Calculated properties

[r2SCAN meta-GGA] hexagonal Hf3O in P6322, (11-20) facet, 11.0-Å-thick slab: mean nearest-neighbor separation = 2.217 Å, z_max − z_min of the slab's atomic positions = 9.787 Å, shortest interatomic distance = 2.108 Å
[DFT (PBEsol)] trigonal AlBN2 in P3m1: static dielectric constant ε_0 = 10.3
[DFT (PBEsol)] tetragonal TiCo4Al5 in P4/mmm, Co-site Ga (site 2 of 2), substituted fraction x = 1/16: N(E) within ~0.4 eV of E_F = 0.596 states/eV per atom
[DFT (PBEsol)] cubic NaAg3ZrSe4 in P-43m: orientationally averaged electronic relative permittivity ε_r,∞ = 5.995, polarization-averaged long-wavelength refractive index = 2.449, birefringence (n_e − n_o) = 0.000